Simulation summary

When a sheet of TaS2 [R-3m] (2 layers) is calculated with r2SCAN+rVV10, the density of states within about 0.2 eV of the Fermi energy is 0.487 states/eV per atom.

When the point defect Bi(Ti) in Ba₂SnTiO₆ [#225] (1 out of 4) is calculated with GGA-PBEsol, the lattice parameter a is 8.224 Å, the average of the 6 shortest interatomic distances from the doping site is 2.130 Å and the volume change per atom is 4.018 %.

When the (010) surface of TaW3Mo [Fmm2] (6.7 Å film) is calculated with GGA-PBEsol, the density of states within about 0.2 eV of the Fermi energy is 0.864 states/eV per atom.

When Fe₂Pt₃Ni₃ [#99] is calculated with GGA-PBEsol, the lattice parameter a is 3.745 Å and the c is 7.169 Å.

We ran HSEsol on the (110) facet of chalcopyrite MgSiAs₂ (6.3 Å thick film) and found that its ionization potential is 5.56 eV.

We ran GGA-PBE on a (001) surface slab of W (t ≈ 14 Å, outermost W atoms replaced with Ti) and found that its density of states within about 0.2 eV of the Fermi energy is 0.790 states/eV per atom.

We ran GGA-PBEsol on the (010) facet of Y₂Al₃SnSi [#8] (6.2 Å thick film) and found that its computed band gap Eg is 0.00 eV.

When the (001) facet of beta-tin Si [#141] (10.6 Å thick film) is calculated with GGA-PBEsol (remark: doubtful), the density of states within about 0.2 eV of the Fermi energy is 0.339 states/eV per atom.